Computed values

WOI3 (Immm) by r²SCAN+rVV10 → magnetization M 0.00 μ_B/atom
Ba2SnI6 (P31m) by r²SCAN+rVV10 → bulk modulus B0 22 GPa
Ra2P (Pnma) by r2SCAN → ρ 5.07 g/cm3, E_compound − E_competing phases 30 meV/atom, E_coh per atom 2.97 eV per atom, electronic density of states at the Fermi level N(EF) 0.55 per eV per atom
Pt2CuAg (R-3m) by r2SCAN → magnetization M 0.00 μ_B/atom
Mg7Ge4 (P-43m) by r2SCAN → volume 23.2 Å3/atom
SrPt3P (I4mm) by r2SCAN → ρ 12.78 g/cm3, E_coh per atom 5.34 eV per atom, electronic density of states at the Fermi level N(EF) 0.809 per eV per atom
KTiNi5Te2 (P4/mmm) by r²SCAN+rVV10, from the optical spectrum → ωp,intra 2.85 eV
NaLuTi2O6 (R3) by HSE06 → volume 11.6 Å3/atom
As4Te3S3 (P21) by r2SCAN → electronic dielectric constant 9.06, lowest zone-centre optical mode frequency 19 cm-1, highest Γ-point phonon frequency including LO–TO splitting 370 cm-1
Sr2LaH7 (Immm) by r²SCAN+rVV10 → conduction-band effective mass 1.05 m_0
SnTaO3F (Cc) by r2SCAN → magnetization M 0.00 μ_B/atom
Y2CoIn8 (P4/mmm) by r2SCAN → formation energy per atom -0.39 eV per atom
SrTaN2 (R-3m) by r2SCAN → ρ 9.35 g/cm3, E_compound − E_competing phases 142 meV/atom, E_coh per atom 6.02 eV per atom, electronic density of states at the Fermi level N(EF) 0.34 per eV per atom
NaSbSe2 (Fd-3m) by r²SCAN, of the electrons alone, at long wavelengths → refractive index 3.264, refractive index anisotropy (Δn) 0.000
Ca2ZnP2 (Pmmn) by r2SCAN → effective mass of the large hole polaron 0.367 m_0, electron Fröhlich coupling constant α 0.97, large-polaron binding energy Ep (electrons) 30.8 meV, Fröhlich αh 0.95, binding energy of the large hole polaron 30.1 meV, average LO phonon energy 32 meV
LiMg2HgCd2 (Pmma) by PBEsol → volume 19.6 Å3/atom
Cu2ZrCl6 (C2) by r²SCAN+D4 → magnetization M 0.00 μ_B/atom
Ru2VGa (P4/mmm) by r2SCAN → magnetization M 0.00 μ_B/atom
Tl2PdCl6 (Fm-3m), temperature: 600, doping: 21 by a relaxation time of 10 fs in r²SCAN with spin-orbit coupling → peak thermoelectric power factor (PF) for electrons at 600 K with a constant relaxation time of 10 fs 22.4 μW/(cm K²), (S²σ)_max for hole doping (CRTA, τ = 10 fs, T = 600 K) 64.8 μW/(cm K²)
Lu4C3 (I-43d) by HSE06 → magnetization M 0.00 μ_B/atom
NbPd2 (Immm) by r²SCAN+rVV10, for the best-conducting or the mean polarisation → lowest plasmon resonance energy (max-conductivity or avg. polarization) 10.69 eV
P2TeO7 (P21) by r²SCAN+rVV10 → formation energy per atom -1.93 eV per atom [experiment: P2TeO7 (phase not stated): formation enthalpy = -1925.9 kJ/mol, or -1.9961 eV/atom (298 K)]
InTiTaO6 (P21/c) by evGW0 from r²SCAN → minimum direct band gap (evGW0) 5.77 eV
NdTiTaO6 (Pna21) by r2SCAN → static εr 52.7 [experiment: NdTiTaO6 (Pnma): static permittivity = 43.1 (ceramic, at microwave frequency)]
K2ZnGeS4 (I-4) by r2SCAN → formation energy per atom -1.05 eV per atom
HfTi2N3 (Immm) by r2SCAN → volume 10.3 Å3/atom
LiYO2 (P-4n2) by r2SCAN → formation energy per atom -3.08 eV per atom
CaGa2Br5Cl (Pnma) by r²SCAN+rVV10 → volume 29.2 Å3/atom
CsNi3As3 (P63/m) by r²SCAN+rVV10 → ρ 5.73 g/cm3, E_coh per atom 3.88 eV per atom, electronic density of states at the Fermi level N(EF) 0.532 per eV per atom
TlC2O2 (C2/m) by r²SCAN+rVV10 → volume 14.9 Å3/atom
Li2BeBrCl3 (R-3), temperature: 300 by Boltzmann equation in PET-MAD, on a structure that the potential relaxed and DFT didn't → mean lattice thermal conductivity κL at 300 K (BTE, machine learning potential) 0.44 W/(m K), largest eigenvalue of the κl tensor at 300 K (MLIP + BTE) 0.52 W/(m K), lattice contribution to the thermal conductivity at 300 K, minimized over direction (Boltzmann equation, ML interatomic potential) 0.39 W/(m K), highest-to-lowest directional ratio of lattice thermal conductivity κl at 300 K obtained by solving the BTE with a machine learning potential (MLP) 1.33, average isotopically pure lattice thermal conductivity at 300 K (BTE, machine-learning potential) 0.44 W/(m K), MLIP-predicted mean relative line width of the phonon modes at 300 K from the Peierls-Boltzmann equation 7.3 %
CaAl2P2 (P63/mmc) by DD-RSH-CAM → theoretical E_gap 0.92 eV